When a neutral Ga vacancy (VGa) in TiAu2Ga (space group P4/mmm) (32-atom simulation cell) is calculated with PBEsol+DMFT, the maximum long-time d-shell magnetic moment in the paramagnetic phase is 0.535 Bohr magnetons and the max. instantaneous d moment is 1.707 Bohr magnetons.
When CaCr2O6 (space group C2/m) is calculated with PBEsol+DMFT, the maximum long-time d-shell magnetic moment in the paramagnetic phase is 0.983 Bohr magnetons and the max. instantaneous d moment is 1.802 Bohr magnetons.